Q: What does transition-state theory on optB88-vdW//r2SCAN+rVV10 give for the reaction CoCp(CO)2 → Co(C5H5)(CO)* + CO* (CoCp(CO)2 = dicarbonyl(cyclopentadienyl)cobalt) at a full inhibitor layer of butanethiol (bound by BuSH → C4H9S* + ½ H2; 6.1 per nm²) on clean (111) facet of Cu (at a gas pressure of 10 Pa, in a 1.48 nm² simulation cell) (remark: not checked against measurements; from a constrained structure, not a true saddle; the final products' energy is unknown; the inhibitors move aside, over an unknown barrier; the top may be a constrained point on the way into the layer; with estimated vibrations)?
A: The log10 of the site-normalized net reaction rate in s⁻¹ at 150 °C, with competing channels neglected is -62.0, the log10 of the site-normalized net reaction rate in s⁻¹ at 250 °C, with competing channels neglected is -50.3 and the log10 of the site-normalized net reaction rate in s⁻¹ at 350 °C, with competing channels neglected is -42.3.

Q: What does transition-state theory on r2SCAN+rVV10 give for the reaction [C2H3O2]* + MoO2(acac)2 → acac* + [C2H3O2]MoO2(acac)* (MoO2(acac)2 = bis(acetylacetonato)dioxomolybdenum) at a full inhibitor layer of acetic acid (bound by AcOH + OH* → C2H3O2* + H2O; 5.4 per nm²) on a-Al2O3 slab with 7.2 surface OH per nm² (at a gas pressure of 10 Pa, in a 1.11 nm² simulation cell) (remark: not checked against measurements; a higher saddle may lie on the way; crowded by its periodic images; from a constrained structure, not a true saddle; one patch of a glass that a learned potential made; the product can fall back, so it assumes a further step that takes 1 s; the reference layer relaxed to a lower form; the slab has a lower form; with estimated vibrations)?
A: The log10 of the site-normalized net reaction rate in s⁻¹ at 150 °C, with competing channels neglected is -26.2, the log10 of the site-normalized net reaction rate in s⁻¹ at 250 °C, with competing channels neglected is -22.1 and the log10 of the site-normalized net reaction rate in s⁻¹ at 350 °C, with competing channels neglected is -20.7.